DFT results

When a Mo (110) coating on BaF$_2$ (111) is calculated with r²SCAN+rVV10 (remark: this method failed a lab check: a work of adhesion's change between two substrates), the interface separation energy is 0.690 J/m2, the work of adhesion (capped at twice the metal surface energy) is 0.686 J/m2 and the angle of contact is 143 degrees.
When a tetragonal AlInP$_2$ (100) [zincblende (110)]/monoclinic Ag$_2$SiS$_3$ (001) junction is calculated with r²SCAN+rVV10, the work of separation per unit area is 0.599 J/m2, the closest atomic contact across the interface is 2.37 Å and the interface dipole (ID) is 0.227 eV.
We ran r²SCAN+rVV10 on R-3m SrSn2As2(0001) on Immm Nb3B4(101) and found that its work of separation per unit area is 1.81 J/m2, its closest atomic contact across the interface is 2.28 Å and its contact potential is -0.330 eV.
When an orthorhombic FeAl$_6$ (111)/cubic TaN (100) junction is calculated with r²SCAN+rVV10, the work of separation per unit area is 1.97 J/m2, the closest atomic contact across the interface is 2.04 Å and the contact potential is 1.27 eV.
We ran r²SCAN+rVV10 on I-42d CuPN2(100) on P63/m Si3N4(10-10) and found that its work of separation per unit area is 2.65 J/m2, its closest atomic contact across the interface is 1.64 Å and its interface dipole (ID) is -0.0541 eV.
When P4/mmm SrNb4O6(001) on Fddd TiSi2(010) is calculated with r²SCAN+rVV10, the work of separation per unit area is 1.28 J/m2, the closest atomic contact across the interface is 1.78 Å and the contact potential is -2.56 eV.
When Pmn21 Cu3PSe4(010) on R-3 BaSnF6(11-20) is calculated with r²SCAN+rVV10, the work of separation per unit area is 0.222 J/m2, the closest atomic contact across the interface is 2.75 Å and the interface dipole (ID) is -0.181 eV.
We ran r²SCAN+rVV10 on a cubic LaN (100)/cubic GaP (110) junction and found that its work of separation per unit area is 0.966 J/m2, its closest atomic contact across the interface is 1.99 Å and its interface dipole (ID) is -2.29 eV.
When a Cu (001) coating on MgO (110) is calculated with r²SCAN+rVV10 (remark: this method failed a lab check: a work of adhesion's change between two substrates), the interface separation energy is 1.83 J/m2, the work of adhesion (capped at twice the metal surface energy) is 1.83 J/m2 and the angle of contact is 95.4 degrees. Experiment gives Cu on MgO a work of adhesion of 0.63 J/m² (liquid metal containing dissolved oxygen).
When I4/mmm Hf3Te2(001) on Fm-3m Fe3Al(100) is calculated with r²SCAN+rVV10, the work of separation per unit area is 1.16 J/m2, the closest atomic contact across the interface is 2.55 Å and the contact potential is 0.0287 eV.
When an AlB2-type YSi$_2$ (11$\bar{2}$0)/hexagonal BaAgSb (10$\bar{1}$0) junction is calculated with r²SCAN+rVV10 (remark: this method failed a lab check: work of separation), the work of separation per unit area is 0.815 J/m2.
We ran r²SCAN+rVV10 on a hexagonal C (0001)/orthorhombic Si$_2$N$_2$O (010) junction (remark: this method failed a lab check: work of separation) and found that its work of separation per unit area is 0.329 J/m2.
We ran r²SCAN+rVV10 on F-43m InAs(111)A on P-3c1 Mg4Ta2O9(0001) and found that its work of separation per unit area is 0.853 J/m2, its closest atomic contact across the interface is 2.42 Å and its interface dipole (ID) is 1.66 eV.
When a B2 HoMg (111)/hexagonal Ru (0001) junction is calculated with r²SCAN+rVV10, the work of separation per unit area is 3.46 J/m2, the closest atomic contact across the interface is 2.66 Å and the contact potential is -2.26 eV.
When Fm-3m Al(100) on P4/nmm BaHfN2(001), fit 2 is calculated with r²SCAN+rVV10 (remark: this method failed a lab check: work of separation), the work of separation per unit area is 0.613 J/m2.
When P63/mmc Ti2AlC(0001) on Pm-3n Nb3Ge(100) is calculated with r²SCAN+rVV10, the work of separation per unit area is 4.24 J/m2, the closest atomic contact across the interface is 2.76 Å and the contact potential is 0.780 eV.
When a bcc Li (110)/trigonal Ta$_2$C (01$\bar{1}$1) junction is calculated with r²SCAN+rVV10, the work of separation per unit area is 2.13 J/m2, the closest atomic contact across the interface is 2.08 Å and the contact potential is -1.33 eV.
We ran r²SCAN+rVV10 on an orthorhombic K$_2$S$_3$ (110)/orthorhombic Rb$_2$S$_3$ (110) junction and found that its work of separation per unit area is 0.543 J/m2, its closest atomic contact across the interface is 3.16 Å and its interface dipole (ID) is 0.265 eV.
We ran r²SCAN+rVV10 on a rhombohedral NaHoS$_2$ (10$\bar{1}$4)/cubic PtP$_2$ (100) junction and found that its work of separation per unit area is 0.779 J/m2, its closest atomic contact across the interface is 2.23 Å and its interface dipole (ID) is -2.16 eV.
When a post-perovskite CaPtO$_3$ (011)/cubic ScN (100) junction is calculated with r²SCAN+rVV10, the work of separation per unit area is 2.37 J/m2, the closest atomic contact across the interface is 2.05 Å and the interface dipole (ID) is 1.06 eV.
We ran r²SCAN+rVV10 on P-3m1 Ge2Sb2Te5(0001) on R3c BaB2O4(11-20) and found that its work of separation per unit area is 0.340 J/m2, its closest atomic contact across the interface is 2.63 Å and its interface dipole (ID) is 0.611 eV.
When a film of cubic Rb2PtCl6(100) on rhombohedral Al2O3(01-12) is calculated with r²SCAN+rVV10, the work of separation per unit area is 0.292 J/m2, the closest atomic contact across the interface is 2.72 Å and the interface dipole (ID) is -0.965 eV.
When P63/mmc Tm(0001) on P42/mnm ZnF2(100) is calculated with r²SCAN+rVV10 (remark: this method failed a lab check: work of separation), the work of separation per unit area is 3.86 J/m2.
When a tetragonal TiAl (101)/orthorhombic InSbS$_3$ (001) junction is calculated with r²SCAN+rVV10 (remark: this method failed a lab check: work of separation), the work of separation per unit area is 1.96 J/m2.
When a hexagonal Hf$_5$Si$_3$ (10$\bar{1}$0)/hexagonal WC (10$\bar{1}$1) junction is calculated with r²SCAN+rVV10, the work of separation per unit area is 4.31 J/m2, the closest atomic contact across the interface is 2.38 Å and the contact potential is -0.530 eV.
We ran r²SCAN+rVV10 on Cmcm FeAl6(001) on Pm-3m ZrRu(110) and found that its work of separation per unit area is 3.40 J/m2, its closest atomic contact across the interface is 2.42 Å and its contact potential is 0.343 eV.
We ran r²SCAN+rVV10 on a cubic SrN$_2$O$_6$ (100)/orthorhombic perovskite NaMgF$_3$ (101) junction and found that its work of separation per unit area is 0.634 J/m2, its closest atomic contact across the interface is 2.13 Å and its interface dipole (ID) is 0.827 eV.
We ran r²SCAN+rVV10 on a cubic BeSe (110)/hexagonal MoTe$_2$ (0001) junction, lattice match 2 and found that its work of separation per unit area is 0.227 J/m2, its closest atomic contact across the interface is 3.65 Å and its interface dipole (ID) is -0.0510 eV.
We ran r²SCAN+rVV10 on P63/mmc Mg(0001) on Fm-3m Na2Se(110), fit 3 (remark: this method failed a lab check: work of separation) and found that its work of separation per unit area is 0.474 J/m2.
We ran r²SCAN+rVV10 on a film of cubic Rb2PtCl6(111) on rhombohedral Sb2TeSe2(0001) and found that its work of separation per unit area is 0.238 J/m2 and its closest atomic contact across the interface is 3.60 Å.
We ran r²SCAN+rVV10 on a hexagonal Cd (0001)/tetragonal CdAs$_2$ (100) junction (remark: this method failed a lab check: work of separation) and found that its work of separation per unit area is 0.686 J/m2.
When a cubic LaZn (110)/α-Al (111) junction is calculated with r²SCAN+rVV10, the work of separation per unit area is 1.99 J/m2, the closest atomic contact across the interface is 2.57 Å and the contact potential is -0.981 eV.